Computed values

Crystal	Space group	System	Method	Remark	ΔHf [eV/atom]	observed
Hf2Zr2CN3	R3m	-	GGA-PBE	-	-1.59	-
SnGe2Si9	Cm	-	GGA-PBEsol	-	0.05	-
ZnCdS₂	P3m1	-	PET-MAD-S 1.6 (machine-learned potential)	-	-0.89	-
Al₂GaCaAs	P3m1	-	PET-OMat-S (machine-learned potential)	-	-0.40	-
Pd₂NiTaTi₂Ge₃	Amm2	-	r²SCAN	doubtful: it includes the strain energy of another functional's geometry	-0.58	-
Ca₂P	R3̄m	-	r²SCAN	doubtful: it includes the strain energy of another functional's geometry	-0.99	-
cubic perovskite TiBaO₃	-	-	WC	doubtful: it includes the strain energy of another functional's geometry	-3.21	TiBaO3 (P4mm): formation enthalpy -1659.8 kJ/mol (298 K)
MoSeTe	Pm	-	rev-vdW-DF2	-	-0.40	-
Pb₃Sn₃Ge₆Si₈	Pm	-	GGA-PBEsol	doubtful: it includes the strain energy of another functional's geometry	0.22	-
PbGe₃STe₃	Pm	-	rev-vdW-DF2	-	-0.17	-
SnVS₄	P2/m	-	PBE+D3(BJ)	-	-0.64	-
Heusler GaPd₂Li	-	-	PET-MAD-S 1.6 (machine-learned potential)	-	-0.71	-
SnMn₂W	Fm3̄m	-	GGA-PBE	-	0.16	-
Al5Cu2Ni3	C2/m	-	GGA-PBEsol	-	-0.47	-
Al5InTe3Se3	-	sheet	r²SCAN	-	-0.61	-
WMoB4	R3m	-	MS2	doubtful: it includes the strain energy of another functional's geometry	-0.33	-
Ti₄N₄SO	Cm	-	SevenNet-0 (machine-learned potential)	-	-1.57	-
Si₂CGe	Pmn2₁	-	GGA-PBE	-	0.29	-
Ga₅AlZnAgHf₄	P1̄	-	GGA-PBEsol	-	-0.40	-
ScLaY₂Si₄O₁₄	C2	-	DFT-LDA	-	-3.57	-
WS₂	P6₃/mmc	two-dimensional crystal, 1 layer	PET-OMat-S (machine-learned potential)	doubtful: it includes the strain energy of another functional's geometry	-0.83	-
AlGa₂As₃	P3m1	-	r²SCAN+D3(BJ)	doubtful: it includes the strain energy of another functional's geometry	-0.49	-
Ru₂GeSi	P2₁	-	PET-MAD-S 1.6 (machine-learned potential)	-	-0.45	-
AlSc₂YN₄	R3m	-	MACE-MPA-0 (machine-learned potential)	-	-1.62	-